crystal & space group & case & theory & remark & result & measured \\
\hline
orthorhombic Zr$_2$CrPt & Cmmm & - & r²SCAN & - & atomic volume 17.8 Å^3/atom & - \\
A15 V$_3$Ge & Pm$\bar{3}$n & - & LDA & - & electronic density of states near the Fermi level (within about 0.2 eV) 1.579 states/eV per atom & - \\
cubic CdBi$_3$N & Pm$\bar{3}$m & - & AM05 & - & electronic density of states near the Fermi level (within about 0.2 eV) 0.556 states/eV per atom & - \\
CdSbP & I212121 & - & PBEsol & - & atomic volume 25.6 Å^3/atom & - \\
LuCuSi & P63mc & +3% biaxial strain in the (0001) plane, other dimensions held & HSE06 & - & electronic density of states near the Fermi level (within about 0.2 eV) 0.105 states/eV per atom; elastic strain energy 25.44 meV per atom; mean in-plane stress (negative in compression) 7.215 GPa & - \\
PtCuGa2 & I-4m2 & - & PBEsol & - & calculated E$_{gap}$ 0.00 eV & - \\
monoclinic ordered Zr$_{0.5}$Ti$_{0.5}$MoN & Pm & - & r2SCAN-L & doubtful: it includes the strain energy of another functional's geometry & ΔE$_f$ -0.89 eV/atom & - \\
tetragonal BaCu$_2$S$_2$ & I4$_1$/amd & - & LDA & - & calculated E$_{gap}$ 1.31 eV & BaCu2S2 (α, Pnma): band gap 2.3 eV \\
monoclinic GaBiS & C2/m & - & r2SCAN+D3(BJ) & - & a 12.08 Å; unit-cell edge length b 3.891 Å; c-axis lattice parameter 7.439 Å; calculated density 6.355 g/cm3; average distance from each atom to its closest neighbor 2.473 Å; average bond length from Ga to its 4 closest atoms 2.465 Å & - \\
B-type Y$_2$O$_3$ & - & - & EV93 & - & calculated E$_{gap}$ 4.38 eV & Y2O3 (cubic, Ia-3): band gap 5.6 eV \\
PbZn3Se3Te & Pmm2 & - & HSE06 & - & calculated density 5.643 g/cm3; average distance from each atom to its closest neighbor 2.578 Å; a 4.233 Å; unit-cell edge length b 4.240 Å; c-axis lattice parameter 12.59 Å; Pb-site bond length averaged over the 4 nearest neighbours 2.941 Å & - \\
monoclinic GaScAg$_2$Se$_2$Te$_2$ & C2 & - & B3PW91 & - & calculated E$_g$^dir 2.545 eV & - \\
IrGe2 & Pnnm & - & GAM & - & electronic density of states near the Fermi level (within about 0.2 eV) 0.416 states/eV per atom & - \\
trigonal AlGeSb & P$\bar{3}$m1 & - & PBEsol & - & Debye characteristic temperature from elastic data 277.1 K & - \\
tetragonal BaSnN$_2$ & I$\bar{4}$2d & - & PBEsol & - & bulk modulus 87 GPa & - \\
MgMnCo2 & P4/mmm & - & PBEsol & - & polycrystalline longitudinal elastic wave velocity v$_l$ 6.158 km s⁻¹; transverse wave speed c$_T$ in a polycrystalline solid 3.478 km s⁻¹; Debye characteristic temperature from elastic data 503.1 K & - \\
MgZnO2 & P4/nmm & at 4 GPa & r²SCAN & - & relative volume change -2.079 % & - \\
monoclinic SrZnInCdGa & C2 & - & r²SCAN & - & a 6.275 Å; unit-cell edge length b 12.01 Å; c-axis lattice parameter 4.442 Å; calculated density 6.309 g/cm3; average distance from each atom to its closest neighbor 2.814 Å; average bond length from Ga to its 4 closest atoms 2.791 Å & - \\
tetragonal ordered GaAs$_{0.25}$P$_{0.75}$ & I$\bar{4}$2m & - & PBEsol & - & calculated E$_{gap}$ 1.29 eV & GaAs0.25P0.75 (alloy, F-43m): band gap 2.12 eV (300 K, indirect, single-crystal epitaxial film, optical measurement) \\
SiC & I212121 & at 15 GPa & HSEsol & doubtful: the k-points may have missed a band edge, or a crossing of bands & calculated E$_g$^dir 0.156 eV & SiC (cubic, F-43m) at ambient pressure: smallest direct gap 6.0 eV (300 K) \\
orthorhombic TaTi$_3$Co$_2$ & Fmm2 & - & r²SCAN & - & electronic density of states near the Fermi level (within about 0.4 eV) 1.205 states/eV per atom; highest Γ-point phonon frequency of the simulation cell 298.4 cm⁻¹; Ta$_2$Co–Ti$_2$Co mixing energy (I4/mcm endmembers as reference) 22.80 meV per atom & - \\
tetragonal Ba$_2$P & I4/mmm & - & r²SCAN & - & lowest optical-branch frequency at the BZ center (negative for an imaginary mode) -28.05 cm⁻¹ & - \\
A15 V3Si & Pm-3n & +0.8% uniaxial strain along [111] & PBEsol & without LO-TO splitting & highest-frequency Γ mode without LO–TO splitting 359 cm⁻¹ & - \\
tetragonal Sr$_2$PbO$_4$ & I4/mmm & using the Sr$_2$GeO$_4$ cell parameters & r²SCAN & without LO-TO splitting & highest-frequency Γ mode without LO–TO splitting 1075 cm⁻¹ & - \\